Pd substituting for Co at the type-B CoSi₂(111)/Si(111) interface, 2D concentration of 1.95×10¹⁴ atoms per cm² | DFT-HSE06 (remark: the contact is strongly strained; an idealized interface; the same calculation in r2SCAN failed its lab check) | energy to transfer the dopant from the CoSi₂ interior to the interface: 0.62 eV
Cr₃Si contact on Si(110), with H segregation | r2SCAN with HSE06 band edges (remark: this method failed its lab check) | n-SBH: 0.43 eV | p-SBH: 0.69 eV